Calculated properties

1. diffusion of the interstitial C along the Σ3 (111)[1-10] symmetric tilt grain boundary in CsCl-type RhAl: PBEsol (remark: not checked against measurements) defect segregation energy with respect to bulk RhAl (negative = bound) -2.14 eV